[PBE] ordered Hf0.25Zr0.5Ti0.25O2 (No. 111), +1.5% biaxial strain in the (001) plane: electron effective mass = 2.15 m_e
[HSE06@PBE] Zr2SnBaO6 (No. 123), at 2 GPa: theoretical minimum direct band gap = 4.297 eV
[PBE] ordered Ba0.5Sr0.5TiS3 (No. 123): density = 3.833 g/cm³, ⟨dNN⟩ = 2.595 Å, cell length a = 4.811 Å, cell parameter along the c axis = 9.602 Å, mean S-site bond distance (CN = 2) = 2.404 Å
[LAK] SnSeTe (P3m1), at 2 GPa: total density of states (TDOS) at EF = 0.435 states/eV per atom, average Fermi velocity = 6.491 10⁵ m/s